Calculated properties

| formula | space group | case | theory | result |
|---|---|---|---|---|
| tetragonal Zn2InPN4 | I-4, No. 82 | - | PET-OMAD-S (machine-learned potential) | elastic constant C44 102.5 GPa; Poisson's ratio (Hill average) 0.309; longitudinal speed of sound in a polycrystal 6.696 km/s; transverse speed of sound in a polycrystal 3.519 km/s; elastic Debye temperature 518.8 K |
| trigonal B4N2PAs | P3m1, No. 156 | at 12 GPa | r2SCAN | lattice constant a 2.887 Å; lattice constant c 9.733 Å; density 4.187 g/cm³; mean distance to the nearest neighbour 1.685 Å; shortest distance from As to its first shell of neighbours 1.891 Å; longest distance from As to its first shell of neighbours 2.028 Å |
| cubic Zn3CdSn8 | Pm-3m, No. 221 | - | r2SCAN+SOC | volume 25.8 Å³ per atom |
| tetragonal Mg3Sc2Os | P4/mmm, No. 123 | - | r2SCAN+SOC | volume 21.0 Å³ per atom |
| monoclinic Ca2PbBr6 | C2/m, No. 12 | - | rVV10 | shear modulus (Hill average) 8.26 GPa; Young's modulus (Hill average) 21.56 GPa; Poisson's ratio (Hill average) 0.306 |
| C1b MnRhSb | - | - | r2SCAN | density of states within about 0.4 eV of the Fermi level 0.592 states/eV per atom; spin polarisation near the Fermi level 4.66 %; largest spin moment on one atom 4.025 μB |
| Ba3SrHf2S8 | C2 | - | rev-vdW-DF2 | calculated band gap 2.87 eV |
| tetragonal CrCu2Pd | P4/mmm, No. 123 | on the lattice of CrPt2Pd | vdW-DF-cx | density of states within about 0.2 eV of the Fermi level 0.650 states/eV per atom; mean Fermi velocity 3.304 10⁵ m/s; spin polarisation near the Fermi level 68.98 %; largest spin moment on one atom 3.437 μB |